First-principles data

r2SCAN+D3(BJ) predicts that NbS5Se3Sn2Ti in Pm has a mean atomic volume of 22.9 Å³/atom.
BEEF-vdW predicts that FeIrPt6 in P-3m1 (fixed Rh6FeIr cell) has a calculated band gap of 0.00 eV.
HISS predicts that CoFe4Ni15 in P4/mmm (uniaxial strain ∥ [110]: -2%) has a net magnetization of 1.38 μB/atom.
rev-vdW-DF2 predicts that C7H5Sb in Pc (remark: doubtful: it includes the strain energy of another functional's geometry) has an E_f of 0.36 eV per atom.